Calculated properties

- tetragonal Sr<sub>4</sub>PBiO (#107): HLE17 electron band mass 0.33 m_0